AgZn2Ga4 [P1] / DFT (r2SCAN) / resistivity times mean free path along worst axis: 19.9 ×10⁻¹⁶ Ω m²
Mg3Rh3In [R-3m] / DFT (r2SCAN) / resistivity times mean free path along worst axis: 20.4 ×10⁻¹⁶ Ω m²
CaPd2SbH [Cmcm] / DFT (r2SCAN) / resistivity times mean free path along worst axis: 35.6 ×10⁻¹⁶ Ω m²
YAg2Zn2 [C2/m] / DFT (r2SCAN) / resistivity times mean free path along worst axis: 19.8 ×10⁻¹⁶ Ω m²
La4PdPt3 [Pmm2] / DFT (r2SCAN) / resistivity times mean free path along worst axis: 19.9 ×10⁻¹⁶ Ω m²
Ti4TaRu [C2/m] / DFT (r2SCAN) / resistivity times mean free path along worst axis: 19.3 ×10⁻¹⁶ Ω m²
V5Mo3 [Cmmm] / DFT (r2SCAN) / resistivity times mean free path along worst axis: 6.32 ×10⁻¹⁶ Ω m²
Sr2PtSbN [P4/mmm] / r2SCAN+rVV10 / resistivity times mean free path along worst axis: 205 ×10⁻¹⁶ Ω m²